Simulation summary

compound; symmetry; system; functional; remark; result
TiN; -; -; PBE+D3(BJ)-ATM; without LO-TO splitting; highest Γ-point phonon frequency 531 cm^-1
BaSr2Hf3O9; P-3m1; -; PBEsol; -; "calculated density 7.832 g/cm3; average nearest-neighbour interatomic distance 2.222 Å; unit cell dimension a 5.832 Å; unit-cell edge length c 7.140 Å; Hf-site bond length averaged over the 6 nearest neighbours 2.062 Å"
L12 Ni3Ge; Pm-3m; in the unit cell of Ni3Mn; PBE; -; total magnetic moment per atom 0.00 μ_B/atom
GeSiO4; C2/m; -; HSE06@PBE; -; computed VBM–CBM gap 5.69 eV
Ga2NP; P3m1; biaxially strained by -4.5% in the (0001) plane, cell otherwise fixed; PBE+D4; -; "N(E) within ~0.2 eV of E_F 0.089 states/eV per atom; strain-induced change in total energy 56.48 meV per atom; mean biaxial stress (tension positive) -14.20 GPa"
FeBiO3; Pm-3m; -; LAK; doubtful: it includes the strain energy of another functional's geometry; ΔH_f -1.30 eV/atom
AuHgPbSb2; Cm; -; PBEsol; -; "calculated density 10.40 g/cm3; average nearest-neighbour interatomic distance 2.782 Å; unit cell dimension a 12.87 Å; unit-cell parameter b 3.972 Å; unit-cell edge length c 12.19 Å; conventional-cell β 119.6 °"
InAuO; Cmme; -; BLYP; -; ΔH_f -0.45 eV/atom